Simulation summary

Compound; Symmetry; Functional; Result
Nb5Mo4Fe; P4/mmm; r2SCAN; Fe magnetic moment 2.18 μB
intermetallic Pr₃Pt₄; R3̄, rhombohedral; r2SCAN; total DOS at the Fermi energy calculated with SOC 0.47 per eV per atom
gadolinium monosilicide; Pnma, orthorhombic; r2SCAN; incompressibility 89 GPa
intermetallic CaCu₂; C2/m, monoclinic; r2SCAN; "V_zz(Ca) -2.14 ×10²¹ V/m²; Ca quadrupolar asymmetry parameter η_Q 0.71; Ca quadrupolar coupling constant C_Q (absolute value) 2.11 MHz; highest Ca NQR frequency 0.428 MHz"
francium chloride (FrCl₃); Pnma, orthorhombic; r2SCAN+rVV10; "occupation n_3p per Cl atom 5.3; occupied Cl 3p band center relative to the valence band maximum -1.75 eV"
radium cerium uranium oxide (Ra₂CeUO₆); Fm3̄m, cubic; r2SCAN+U; "Ce magnetic moment 0.94 μB; U magnetic moment -0.90 μB"
NaTeBr4; Cccm; r2SCAN+rVV10; calculated fundamental gap including spin–orbit effects 0.00 eV
intermetallic YAu₆In; C2/m, monoclinic; r2SCAN; "interband contribution to ε_2 at 0.5 eV 71; interband contribution to ε_2 at 0.75 eV 58; interband contribution to ε_2 at 1 eV 53; interband contribution to ε_2 at 1.25 eV 45; interband contribution to ε_2 at 1.5 eV 36; interband contribution to ε_2 at 2 eV 16"